DFT results

Crystal, System, Functional, Remark, Result
helium–copper neutral-atom pair in isolation, "lowest electronic state found, head-on collision, vs. center-of-mass energy", scalar-relativistic CCSD(T), not checked against measurements, apsis of the collision at 1 eV 1.510 Å; apsis of the collision at 3 eV 1.217 Å; apsis of the collision at 10 eV 0.974 Å; apsis of the collision at 30 eV 0.764 Å; apsis of the collision at 100 eV 0.536 Å; apsis of the collision at 300 eV 0.3639 Å
silicon–iodine neutral-atom pair in isolation, "lowest electronic state found, head-on collision, vs. center-of-mass energy", scalar-relativistic r2SCAN, not checked against measurements, apsis of the collision at 1 eV 1.866 Å; apsis of the collision at 3 eV 1.790 Å; apsis of the collision at 10 eV 1.624 Å; apsis of the collision at 30 eV 1.393 Å; apsis of the collision at 100 eV 1.075 Å; apsis of the collision at 300 eV 0.808 Å
titanium–zirconium neutral-atom pair in isolation, "lowest electronic state found, head-on collision, vs. center-of-mass energy", scalar-relativistic MP2, not checked against measurements, apsis of the collision at 100 eV 1.027 Å; apsis of the collision at 300 eV 0.804 Å; apsis of the collision at 1000 eV 0.573 Å; apsis of the collision at 3000 eV 0.3939 Å
tantalum–rhenium neutral-atom pair in isolation, "lowest electronic state found, head-on collision, vs. center-of-mass energy", scalar-relativistic LDA, not checked against measurements, apsis of the collision at 300 eV 0.972 Å; apsis of the collision at 1000 eV 0.754 Å; apsis of the collision at 3000 eV 0.576 Å
rhodium–hafnium neutral-atom pair in isolation, "lowest electronic state found, head-on collision, vs. center-of-mass energy", scalar-relativistic ωB97M-V, not checked against measurements, apsis of the collision at 300 eV 0.936 Å; apsis of the collision at 1000 eV 0.713 Å; apsis of the collision at 3000 eV 0.526 Å
rubidium–platinum neutral-atom pair in isolation, "lowest electronic state found, head-on collision, vs. center-of-mass energy", scalar-relativistic ωB97M-V, "not checked against measurements; lacks spin-orbit coupling, which matters here", apsis of the collision at 1 eV 1.942 Å; apsis of the collision at 3 eV 1.838 Å; apsis of the collision at 10 eV 1.655 Å; apsis of the collision at 30 eV 1.442 Å; apsis of the collision at 100 eV 1.183 Å
silicon–cesium neutral-atom pair in isolation, "lowest electronic state found, head-on collision, vs. center-of-mass energy", scalar-relativistic r2SCAN, not checked against measurements, apsis of the collision at 1 eV 2.217 Å; apsis of the collision at 3 eV 2.018 Å; apsis of the collision at 10 eV 1.736 Å; apsis of the collision at 30 eV 1.453 Å; apsis of the collision at 100 eV 1.118 Å; apsis of the collision at 300 eV 0.818 Å
nickel–zirconium neutral-atom pair in isolation, "lowest electronic state found, head-on collision, vs. center-of-mass energy", scalar-relativistic MP2, not checked against measurements, apsis of the collision at 300 eV 0.799 Å; apsis of the collision at 1000 eV 0.600 Å; apsis of the collision at 3000 eV 0.4187 Å
palladium–lead neutral-atom pair in isolation, "lowest electronic state found, head-on collision, vs. center-of-mass energy", scalar-relativistic PBE0, "not checked against measurements; lacks spin-orbit coupling, which matters here", apsis of the collision at 1 eV 1.997 Å; apsis of the collision at 3 eV 1.911 Å; apsis of the collision at 10 eV 1.746 Å; apsis of the collision at 30 eV 1.537 Å; apsis of the collision at 100 eV 1.268 Å
an isolated pair of neutral F and Au atoms, "lowest electronic state found, head-on collision, by centre-of-mass energy", scalar-relativistic MP2, not checked against measurements, apsis of the collision at 1 eV 1.506 Å; apsis of the collision at 3 eV 1.448 Å; apsis of the collision at 10 eV 1.326 Å; apsis of the collision at 30 eV 1.160 Å; apsis of the collision at 100 eV 0.936 Å; apsis of the collision at 300 eV 0.720 Å
an isolated pair of neutral Ti and Lu atoms, "lowest electronic state found, head-on collision, by centre-of-mass energy", scalar-relativistic LDA, not checked against measurements, apsis of the collision at 1 eV 1.738 Å; apsis of the collision at 3 eV 1.650 Å; apsis of the collision at 10 eV 1.490 Å; apsis of the collision at 30 eV 1.290 Å; apsis of the collision at 100 eV 1.043 Å; apsis of the collision at 300 eV 0.828 Å
yttrium–lanthanum neutral-atom pair in isolation, "lowest electronic state found, head-on collision, vs. center-of-mass energy", scalar-relativistic MP2, not checked against measurements, apsis of the collision at 1 eV 2.108 Å; apsis of the collision at 3 eV 2.009 Å; apsis of the collision at 10 eV 1.815 Å; apsis of the collision at 30 eV 1.563 Å; apsis of the collision at 100 eV 1.257 Å; apsis of the collision at 300 eV 0.972 Å